Task: estimate the HSE result for Mg substituting for Sc in LaScP (I4/mmm) (1 in 10).
Answer: density of states within about 0.4 eV of the Fermi energy 0.784 states/eV per atom

Q: What does r²SCAN give for a neutral germanium monovacancy in La3Pt3Ge (P-1, #2) (28-atom cell)?
A: The density of states within about 0.4 eV of the Fermi energy is 0.690 states/eV per atom.

Task: estimate the HSE result for a cadmium substitutional on aluminum in Pt2Al (Pnma, #62) (1 in 8).
Answer: density of states within about 0.4 eV of the Fermi energy 0.285 states/eV per atom

Task: estimate the r²SCAN result for ZrFe6P4 (P-6m2, #187).
Answer: density of states within about 0.4 eV of the Fermi energy 0.570 states/eV per atom

Q: What does r²SCAN give for Al substituting for Ga in TiMoGa (I4mm) (1 in 9)?
A: The density of states within about 0.4 eV of the Fermi energy is 0.871 states/eV per atom.

Q: What does vdW-DF3-opt1 give for a bismuth substitutional on tin (site 1 of 2) in CaRu4Sn6 (I-42m, #121) (1 in 18)?
A: The density of states within about 0.4 eV of the Fermi energy is 0.623 states/eV per atom.

Task: estimate the HISS result for a manganese substitutional on titanium in β-Ti3Au (1 in 24) (remark: doubtful: the cells may be in different spin or electronic states, so their differences needn't come from the stated change).
Answer: density of states within about 0.4 eV of the Fermi energy 0.360 states/eV per atom

Task: estimate the mBEEF result for neutral aluminum on the silicon site in Co2Al3Si (Fd-3m, #227) (24-atom cell).
Answer: density of states within about 0.4 eV of the Fermi energy 0.274 states/eV per atom